Simulation summary

La₅Ni₂Te in I4/mcm
functional: DFT (r2SCAN)
Fermi-level DOS projected onto La 5d orbitals (per eV per La atom): 0.96
Fermi-level DOS projected onto La 4f orbitals (per eV per La atom): 0.11
Fermi-level DOS projected onto Ni 3d orbitals (per eV per Ni atom): 0.41
Fermi-level DOS projected onto Te 5s orbitals (per eV per Te atom): 0.027
Fermi-level DOS projected onto Te 5p orbitals (per eV per Te atom): 0.11

BaPtAl₃ in I4mm
functional: DFT (r2SCAN)
resistivity × MFP, worst axis: 21.4 ×10⁻¹⁶ Ω m²

Rh₂VGa in P4/mmm
functional: DFT (r2SCAN)
C11: 389 GPa
C12: 80.3 GPa
C13: 184 GPa
C33: 308 GPa
C44: 128 GPa
C66: 83.2 GPa

Rh4Zn3Sb in I4/mmm
functional: DFT (r2SCAN)
N(EF) with SOC: 0.18 per eV per atom

CaPdGe₂ in Immm
functional: DFT (r2SCAN)
hyperbolic window width: 0.00 eV
average interband ε₂ between 800 and 2500 nm: 33

Sr₂CoMoO₆ in P1̄
functional: r2SCAN+U
Néel temperature: 11 K
mean-field ordering temperature: 45 K
Weiss constant θ: -52 K
energy span of the magnon dispersion: 8.3 meV
maximum spin-wave velocity: 9.4 km s⁻¹
slowest magnon speed: 0.25 km s⁻¹
lab value: Sr2CoMoO6 (B-site ordered perovskite, I4/m): Néel temperature 34 K

C₈H₁₆CdCl₄N₆ in P1̄
functional: r2SCAN+rVV10 shifted to the HSE06 gap
refractive index at 589 nm for light polarized at 35° to a: 1.69
refractive index (589 nm, 41° from c): 1.75
RI at 589 nm (vibration direction 24° from b): 1.77

Sc₂Cu₂Sn in P4/mbm
functional: DFT (r2SCAN)
Sn 5p orbital occupancy per atom: 3.3
centre of gravity of the occupied Sn 5p states with respect to the Fermi energy: -3.03 eV